DFT results

formula  symmetry  functional  remark  B/G  longitudinal speed of sound [km/s]  shear-wave speed c_s [km/s]  average speed of sound [km/s]  characteristic Debye temperature Θ [K]  minimal lattice thermal conductivity (k_min) [W/m-K]
La4PtSe3  Cmmm  r2SCAN+rVV10  metallic, and in good metals electrons carry most of the heat  2.19  3.96  2.11  2.36  230  0.49
NbIrAl2  P4/mmm  r2SCAN meta-GGA  metallic, and in good metals electrons carry most of the heat  1.81  5.93  3.35  3.73  449  1.2
Mn3Pd12Bi  P4/mmm  r2SCAN meta-GGA  metallic, and in good metals electrons carry most of the heat  2.98  4.53  2.18  2.45  293  0.80
BaNb2N4  Cc  r2SCAN meta-GGA  -  2.08  3.54  1.92  2.14  238  0.57
Ho2CoGe2  C2/m  r2SCAN meta-GGA  metallic, and in good metals electrons carry most of the heat  1.58  4.46  2.61  2.89  321  0.75
CrHfTaO6  P42nm  r2SCAN+U  -  2.07  6.79  3.68  4.11  543  1.6
PbWO3(SeO3)  P-1  r2SCAN meta-GGA  -  2.04  3.64  1.99  2.21  269  0.70
K2CuCl3  Pnma  r2SCAN+rVV10  -  1.94  3.95  2.18  2.43  248  0.54
Fe2ZnC  R3m  r2SCAN meta-GGA  metallic, and in good metals electrons carry most of the heat  1.74  6.35  3.62  4.03  548  1.6
Zr3TiN  Pm-3m  r2SCAN meta-GGA  metallic, and in good metals electrons carry most of the heat  1.77  6.35  3.61  4.01  453  1.1
YZnIn  P63mc  r2SCAN meta-GGA  metallic, and in good metals electrons carry most of the heat  1.30  4.68  2.88  3.18  335  0.73
Nd2B8O15  P2/c  r2SCAN meta-GGA  -  1.56  8.68  5.10  5.65  824  2.5